Calculations on DyGa3Ir2 (P6/mmm) with PBEsol yield a ΔHf of -0.6 eV/atom.